Within HSE, Mg$_{2}$RuH$_{4}$ [Cmcm] is found to have a calculated E$_{gap}$ of 1.64 eV.

Cu2Ag6Zn3Si2 [Pmma] was studied in r²SCAN, at 300 K with vibrations, where its r2SCAN volume at room temperature including vibrational effects equals 15.78 A^3/atom.